monoclinic Hf3Cu2Zn4 (C2/m, no. 12)
functional: r²SCAN
reflectance (450 nm): 43 %
reflectance (550 nm): 51 %
reflectance (633 nm): 56 %
reflectance (650 nm): 57 %